Simulation summary

r²SCAN+U+rVV10 gives trigonal RbLiVCl6 in P312 a nearest neighbours (V–Cl) of 2.32 Å, a nearest neighbours (Li–Cl) of 2.50 Å and a nearest neighbours (Rb–Cl) of 3.23 Å.

r2SCAN gives rhombohedral Cu2CoTi3S8 in R-3m a nearest neighbours (Cu–S) of 2.24 Å, a nearest neighbours (Co–S) of 2.35 Å and a nearest neighbours (Ti–S) of 2.43 Å.

r²SCAN+U+rVV10 predicts that monoclinic RbNaCoI4 in P21/m has a nearest neighbours (Co–I) of 2.59 Å, a nearest neighbours (Na–I) of 3.13 Å and a nearest neighbours (Rb–I) of 3.55 Å.

r2SCAN predicts that Ir5Zn2GeB2 in P4/mbm has a nearest neighbours (Ir–B) of 2.16 Å, a nearest neighbours (Ir–Ge) of 2.55 Å and a nearest neighbours (Zn–B) of 2.65 Å.

r2SCAN predicts that monoclinic K2NdP5O15 in Cc has a nearest neighbours (P–O) of 1.47 Å, a nearest neighbours (Nd–O) of 2.35 Å and a nearest neighbours (K–O) of 2.63 Å.

r2SCAN predicts that tetragonal Y2Ni3PtSi4 in P-4m2 has a nearest neighbours (Ni–Si) of 2.28 Å, a nearest neighbours (Pt–Si) of 2.41 Å and a nearest neighbours (Y–Si) of 3.02 Å.

r²SCAN+rVV10 gives rhombohedral Rb3Tl4InI8 in R-3m a nearest neighbours (Tl–I) of 3.49 Å, a nearest neighbours (In–I) of 3.53 Å and a nearest neighbours (Rb–I) of 3.59 Å.

r2SCAN predicts that Sc2PdO in C2/m has a nearest neighbours (Sc–O) of 2.06 Å and a nearest neighbours (Sc–Pd) of 2.71 Å.

r²SCAN+rVV10 gives monoclinic Cs2SiSe4 in C2/m a nearest neighbours (Si–Se) of 2.20 Å and a nearest neighbours (Cs–Se) of 3.61 Å.

r2SCAN gives Eu2Ir3Ga9 in Cmcm a nearest neighbours (Ir–Ga) of 2.59 Å and a nearest neighbours (Eu–Ga) of 3.06 Å.

r2SCAN predicts that cubic ScHfCoCu in F-43m has a nearest neighbours (Hf–Co) of 2.76 Å, a nearest neighbours (Sc–Co) of 2.76 Å and a nearest neighbours (Sc–Cu) of 2.76 Å.

r2SCAN predicts that Sc5Cu2Ga5 in C2/m has a nearest neighbours (Cu–Ga) of 2.43 Å, a nearest neighbours (Ga–Ga) of 2.61 Å, a nearest neighbours (Sc–Ga) of 2.75 Å and a nearest neighbours (Sc–Cu) of 2.80 Å.

r2SCAN gives monoclinic Ca2Rh2Sb in C2/c a nearest neighbours (Rh–Sb) of 2.62 Å and a nearest neighbours (Ca–Rh) of 3.05 Å.

r2SCAN predicts that orthorhombic La2NiCuSi4 in Amm2 has a nearest neighbours (Ni–Si) of 2.32 Å, a nearest neighbours (Cu–Si) of 2.38 Å and a nearest neighbours (La–Si) of 3.13 Å.

r²SCAN+U gives Co2Ti3V(PO4)6 in P1 a nearest neighbours (P–O) of 1.49 Å, a nearest neighbours (Ti–O) of 1.87 Å, a nearest neighbours (V–O) of 1.92 Å and a nearest neighbours (Co–O) of 2.13 Å.

r2SCAN predicts that Ca2MoN3 in P-1 has a nearest neighbours (Mo–N) of 1.80 Å and a nearest neighbours (Ca–N) of 2.35 Å.

r2SCAN predicts that TlAg2(CO3)2 in P-1 has a nearest neighbours (C–O) of 1.27 Å, a nearest neighbours (Ag–O) of 2.14 Å and a nearest neighbours (Tl–O) of 2.78 Å.

r2SCAN gives Rh3Cu2Sb in P-3m1 a nearest neighbours (Rh–Cu) of 2.54 Å and a nearest neighbours (Rh–Sb) of 2.62 Å.

r2SCAN gives tetragonal Y3Rh2Ir in P4/mmm a nearest neighbours (Y–Ir) of 2.95 Å and a nearest neighbours (Y–Rh) of 2.95 Å.

r2SCAN predicts that CuAu-I Ga0.5Al0.5As has a nearest neighbours (Al–As) of 2.45 Å and a nearest neighbours (Ga–As) of 2.46 Å.

r²SCAN+rVV10 gives tetragonal C7H8N2 in I-4 a nearest neighbours (H–N) of 1.02 Å, a nearest neighbours (C–H) of 1.08 Å, a nearest neighbours (C–N) of 1.31 Å and a nearest neighbours (C–C) of 1.39 Å.

r2SCAN gives Cu8ZnAl4 in Pmm2 a nearest neighbours (Cu–Zn) of 2.38 Å, a nearest neighbours (Cu–Al) of 2.43 Å and a nearest neighbours (Cu–Cu) of 2.48 Å.

r2SCAN gives orthorhombic TiAuSi2 in Cmcm a nearest neighbours (Si–Si) of 2.33 Å, a nearest neighbours (Au–Si) of 2.43 Å and a nearest neighbours (Ti–Si) of 2.55 Å.

r²SCAN+U predicts that orthorhombic Zn3Co2Fe12O24 in Imm2 has a nearest neighbours (Co–O) of 1.85 Å, a nearest neighbours (Fe–O) of 1.88 Å and a nearest neighbours (Zn–O) of 1.97 Å.